Calculated properties

cubic Nb2SrBaO6 (Fm-3m) by MACE-MPA-0 (machine-learned potential) (remark: doubtful: the cell and its end members may not have kept one structure) => mixing enthalpy with respect to Pm-3m BaNbO3 and Pm-3m SrNbO3 5.063 meV per atom